First-principles data

the reaction CO* → C* + O* on Mo(110) precovered with 7.1 CO per nm², 1.12 nm² cell by harmonic transition-state theory on optB88-vdW//rev-vdW-DF2 (remark: the same calculation in rev-vdW-DF2 missed its lab check on clean surfaces' barriers; the layer rearranges into a higher form than its reference, and a lower one may exist; the barrier may be too high, as the path starts above the reactants' lowest state) → log10 k_b (s⁻¹ per site, unit coverages) at 300 °C -11.8
*SiH₄ → *SiH₃ + *H on Ru(0001) predosed with silicon to 11.8 atoms nm⁻², slab cell with a surface area of 1.02 nm² by harmonic transition-state theory on optB88-vdW//rev-vdW-DF2 (remark: the same calculation in rev-vdW-DF2 missed its lab check on clean surfaces' barriers; the surface itself rearranges; the layer rearranges into a lower form than its reference; the layer has a lower arrangement that the search missed) → log10 k_b (s⁻¹ per site, unit coverages) at 300 °C -1.5
reaction BC* → B* + C* on Si-terminated tetragonal MoSi2(112) by harmonic transition-state theory on RPBE//rev-vdW-DF2 (remark: the surface itself rearranges; an adsorbed atom has sunk below the surface; the saddle has no imaginary mode on a rigid slab) → log10 k_b (s⁻¹ per site, unit coverages) at 300 °C 4.1
AlHCl* dissociation to AlCl* + H* at the (111) surface of rhodium by harmonic transition-state theory on optB88-vdW//rev-vdW-DF2 (remark: the same calculation in rev-vdW-DF2 missed its lab check on barriers) → log10 k_b (s⁻¹ per site, unit coverages) at 300 °C 12.7
formation of SiCl₂I* and an adsorbed chlorine atom from SiCl₃I* on silicon-terminated C49-type TiSi₂(021) (Miller indices for a < c < b) by harmonic transition-state theory on RPBE//rev-vdW-DF2 (remark: the surface itself rearranges; a bond is so stretched that an adsorbate may be little more than its pieces) → log10 k_b (s⁻¹ per site, unit coverages) at 300 °C 1.8